Within BLYP, K₃Ta₂AsO₉ in P-3m1, No. 164 is found to have a hole mass (harmonic mean over directions) of 1.387 m_e.
Within hybrid DFT (HSE06), NaCaBi in F-43m (remark: doubtful: it includes the strain energy of another functional's geometry) is found to have an energy of formation of -0.8 eV/atom.